* In2Al3P5 (R3m): r²SCAN average electron effective mass 0.36 m₀